Simulation summary

Within DFT (r2SCAN), an O atom (bonded to 2 In, 1 Ga and 1 Zn; 3.76 Å from the defect) at interstitial H (charge -1; as a hydroxyl; nearest metals Ga at 2.4 Å, In at 2.7 Å, In at 2.8 Å, Ga at 3.1 Å and Zn at 3.4 Å) in amorphous In-Ga-Zn oxide (In:Ga:Zn = 1:3:2) (remark: such values missed their lab check; a learned potential made the glass; metals trap two of the electrons, and in HSE06 such forms are almost never as stable as charge +1; the sign means little, as η is near 1) is found to have an oxygen-17 quadrupolar coupling C_Q of 4.39 MHz and an asymmetry parameter η of the electric field gradient tensor of 0.99. An O atom (neighbours In at 2.05 Å (which has 4 O), In at 2.07 Å (4 O), In at 2.14 Å (6 O); 2.45 Å from the defect) at an O vacancy holding one H (charge +1; as H on metal; the missing O was bonded to 2 In and 2 Zn; nearest metals In at 2.1 Å, Zn at 2.2 Å, Zn at 2.6 Å, In at 2.6 Å and Zn at 3.3 Å) in In-Zn-O in the amorphous phase (In:Zn at. ratio 2:1) was studied in DFT (r2SCAN) (remark: such values missed their lab check; a learned potential made the glass), where its oxygen-17 quadrupolar coupling C_Q equals 4.56 MHz and its asymmetry parameter η of the electric field gradient tensor equals 0.27. An O atom (bonded to 3 Ga; 2.84 Å from the defect) at an O vacancy (charge +2; the missing O was bonded to 2 In and 2 Zn; nearest metals Zn at 2.2 Å, Zn at 2.7 Å, In at 2.9 Å, Ga at 3.1 Å and Ga at 3.1 Å) in a-InGaZnO (In:Ga:Zn = 3:1:1) was studied in HSE06 on r²SCAN geometries (remark: such values missed their lab check; a learned potential made the glass), where its oxygen-17 quadrupolar coupling C_Q equals 5.76 MHz. Within HSE06 on r²SCAN geometries, an O atom (bonded to 4 In; 3.26 Å from the defect) at an O vacancy (charge +2; the missing O was bonded to 4 In; nearest metals In at 2.1 Å, In at 2.2 Å, In at 2.3 Å, In at 2.3 Å and In at 3.4 Å) in In-Zn-O in the amorphous phase (In:Zn at. ratio 5:1) (remark: such values missed their lab check; a learned potential made the glass; includes a lasting rearrangement of the glass) is found to have an oxygen-17 quadrupolar coupling C_Q of 1.99 MHz. Within LAK on r²SCAN geometries, an O atom (bonded to 2 Ga and 1 Zn; 3.52 Å from the defect) at interstitial H (charge +1; as a hydroxyl; nearest metals In at 2.7 Å, In at 2.8 Å, In at 2.9 Å, In at 3.0 Å and In at 3.1 Å) in amorphous In-Ga-Zn oxide (In:Ga:Zn = 4:1:1) (remark: such values missed their lab check; a learned potential made the glass; includes a lasting rearrangement of the glass) is found to have an oxygen-17 quadrupolar coupling C_Q of 4.91 MHz. Within HSE06 on r²SCAN geometries, an O atom (bonded to 1 In, 1 Ga and 1 Zn at 1.86 to 2.09 Å) in a-InGaZnO$_4$ (cooling rate 3 K/ps) (non-defective cell, melt-quench realization 1) (remark: such values missed their lab check; a learned potential made the glass) is found to have an oxygen-17 quadrupolar coupling C_Q of 5.15 MHz. An O atom (bonded to 4 In at 2.09 to 2.52 Å) in a-InGaZnO (In:Ga:Zn = 2:1:3) (non-defective cell, melt-quench realization 1) was studied in r²SCAN with semicore states (remark: such values missed their lab check; a learned potential made the glass), where its oxygen-17 quadrupolar coupling C_Q equals 1.70 MHz. Within HSE06 on r²SCAN geometries, an O atom (bonded to 2 In and 1 Ga; 2.02 Å from the defect) at an O vacancy (charge +2; the missing O was bonded to 4 In; nearest metals In at 2.1 Å, In at 2.2 Å, In at 2.5 Å, In at 2.7 Å and Ga at 3.7 Å) in amorphous In-Ga oxide (In:Ga = 1:1) (remark: such values missed their lab check; a learned potential made the glass) is found to have an oxygen-17 quadrupolar coupling C_Q of 6.16 MHz. Within DFT (r2SCAN), an O atom (bonded to 3 Ga; 3.19 Å from the defect) at interstitial H (charge -1; as a hydroxyl; nearest metals Ga at 2.5 Å, Ga at 2.5 Å, Zn at 2.9 Å, Ga at 3.0 Å and Ga at 3.2 Å) in Ga-Zn-O in the amorphous phase (Ga:Zn at. ratio 2:1) (remark: such values missed their lab check; a learned potential made the glass; metals trap two of the electrons, and in HSE06 such forms are almost never as stable as charge +1; includes a lasting rearrangement of the glass) is found to have an oxygen-17 quadrupolar coupling C_Q of 5.26 MHz and an asymmetry parameter η of the electric field gradient tensor of 0.36. Within HSE06 on r²SCAN geometries, an O atom (bonded to 4 In at 2.12 to 2.40 Å) in am-In$_2$O$_3$ (non-defective cell, melt-quench realization 1) (remark: such values missed their lab check; a learned potential made the glass; the sign means little, as η is near 1) is found to have an oxygen-17 quadrupolar coupling C_Q of -2.00 MHz. An O atom (bonded to 3 Ga at 1.85 to 1.97 Å) in In-Ga-O in the amorphous phase (In:Ga at. ratio 1:5) (non-defective cell, melt-quench realization 2) was studied in r²SCAN with semicore states (remark: such values missed their lab check; a learned potential made the glass), where its oxygen-17 quadrupolar coupling C_Q equals 7.42 MHz. An O atom (bonded to 4 In; 3.49 Å from the defect) at interstitial H (charge +1; as a hydroxyl; nearest metals Ga at 2.4 Å, In at 2.5 Å, Ga at 2.5 Å, In at 2.5 Å and In at 2.6 Å) in amorphous In-Ga oxide (In:Ga = 3:1) was studied in DFT (r2SCAN) (remark: such values missed their lab check; a learned potential made the glass; the structure isn't a minimum in HSE06), where its oxygen-17 quadrupolar coupling C_Q equals 1.78 MHz and its asymmetry parameter η of the electric field gradient tensor equals 0.47. Within HSE06 on r²SCAN geometries, an O atom (bonded to 1 In, 1 Ga and 1 Zn at 1.95 to 2.11 Å) in a-InGaZnO (In:Ga:Zn = 4:2:3) (non-defective cell, melt-quench realization 1) (remark: such values missed their lab check; a learned potential made the glass) is found to have an oxygen-17 quadrupolar coupling C_Q of 4.48 MHz. An O atom (bonded to 3 In and 1 Zn at 1.90 to 2.32 Å) in In-Zn-O in the amorphous phase (In:Zn at. ratio 1:1) (non-defective cell, melt-quench realization 4) was studied in HSE06 on r²SCAN geometries (remark: such values missed their lab check; a learned potential made the glass), where its oxygen-17 quadrupolar coupling C_Q equals -2.81 MHz. Within LAK on r²SCAN geometries, an O atom (bonded to 3 Zn; 3.01 Å from the defect) at an O vacancy holding two H (charge 0; as two H on metals; the missing O was bonded to 4 Zn; nearest metals Zn at 1.9 Å, Zn at 2.0 Å, Zn at 2.1 Å, Zn at 2.1 Å and Zn at 3.7 Å) in a-InGaZnO (In:Ga:Zn = 1:1:4) (remark: such values missed their lab check; a learned potential made the glass; includes a lasting rearrangement of the glass) is found to have an oxygen-17 quadrupolar coupling C_Q of -3.27 MHz. Within LAK on r²SCAN geometries, an O atom (bonded to 2 In and 1 Ga at 1.86 to 2.23 Å) in a-InGaZnO (In:Ga:Zn = 2:2:1) (non-defective cell, melt-quench realization 4) (remark: such values missed their lab check; a learned potential made the glass) is found to have an oxygen-17 quadrupolar coupling C_Q of 5.31 MHz. An O atom (bonded to 3 Ga at 1.85 to 1.98 Å) (the higher in coupling of 2 such) in am-Ga$_2$O$_3$ (non-defective cell, melt-quench realization 3) was studied in LAK on r²SCAN geometries (remark: such values missed their lab check; a learned potential made the glass), where its oxygen-17 quadrupolar coupling C_Q equals 3.60 MHz. Within LAK on r²SCAN geometries, an O atom (bonded to 2 In and 1 Ga at 1.90 to 2.14 Å) in a-InGaZnO (In:Ga:Zn = 2:1:1) (non-defective cell, melt-quench realization 3) (remark: such values missed their lab check; a learned potential made the glass) is found to have an oxygen-17 quadrupolar coupling C_Q of 3.98 MHz. Within HSE06 on r²SCAN geometries, an O atom (bonded to 2 In and 1 Ga; 3.05 Å from the defect) at interstitial H (charge -1; as H on metal; nearest metals In at 1.7 Å, In at 3.1 Å, In at 3.3 Å, Ga at 3.6 Å and Zn at 3.7 Å) in a-InGaZnO (In:Ga:Zn = 3:1:2) (remark: such values missed their lab check; a learned potential made the glass; usually not the lowest form at this charge) is found to have an oxygen-17 quadrupolar coupling C_Q of 5.47 MHz. Within DFT (r2SCAN), an O atom (bonded to 1 In, 1 Ga and 1 Zn at 1.79 to 2.15 Å) in a-InGaZnO (In:Ga:Zn = 1:2:1) (non-defective cell, melt-quench realization 2) (remark: such values missed their lab check; a learned potential made the glass) is found to have an oxygen-17 quadrupolar coupling C_Q of 5.59 MHz and an asymmetry parameter η of the electric field gradient tensor of 0.42. An O atom (bonded to 1 In and 2 Ga at 1.85 to 2.16 Å) in a-InGaZnO (In:Ga:Zn = 3:2:1) (non-defective cell, melt-quench realization 2) was studied in DFT (r2SCAN) (remark: such values missed their lab check; a learned potential made the glass), where its oxygen-17 quadrupolar coupling C_Q equals -4.66 MHz and its asymmetry parameter η of the electric field gradient tensor equals 0.52. Within HSE06 on r²SCAN geometries, an O atom (bonded to 1 In and 3 Zn; 3.35 Å from the defect) at an O vacancy (charge +2; the missing O was bonded to 2 In and 1 Ga; nearest metals In at 2.2 Å, Ga at 2.5 Å, Zn at 3.2 Å, Zn at 3.3 Å and In at 3.3 Å) in a-InGaZnO (In:Ga:Zn = 5:1:6) (remark: such values missed their lab check; a learned potential made the glass; includes a lasting rearrangement of the glass) is found to have an oxygen-17 quadrupolar coupling C_Q of 3.82 MHz. An O atom (bonded to 2 Ga and 1 Zn; 2.85 Å from the defect) at an O vacancy holding one H (charge +1; as H on metal; the missing O was bonded to 2 Ga and 1 Zn; nearest metals Ga at 1.8 Å, Zn at 2.1 Å, Ga at 2.3 Å, Zn at 2.9 Å and In at 3.2 Å) in a-InGaZnO (In:Ga:Zn = 2:1:2) was studied in LAK on r²SCAN geometries (remark: such values missed their lab check; a learned potential made the glass), where its oxygen-17 quadrupolar coupling C_Q equals 5.26 MHz. Within LAK on r²SCAN geometries, an O atom (bonded to 1 In and 2 Ga at 1.85 to 2.14 Å) in a-InGaZnO (In:Ga:Zn = 1:4:1) (non-defective cell, melt-quench realization 1) (remark: such values missed their lab check; a learned potential made the glass) is found to have an oxygen-17 quadrupolar coupling C_Q of 5.54 MHz. An O atom (bonded to 1 In and 2 Ga; 3.36 Å from the defect) at interstitial H (charge +1; as a hydroxyl; nearest metals Ga at 2.5 Å, Ga at 2.6 Å, In at 2.7 Å, Ga at 2.7 Å and In at 2.9 Å) in amorphous In-Ga oxide (In:Ga = 1:2) was studied in LAK on r²SCAN geometries (remark: such values missed their lab check; a learned potential made the glass; includes a lasting rearrangement of the glass), where its oxygen-17 quadrupolar coupling C_Q equals 5.00 MHz.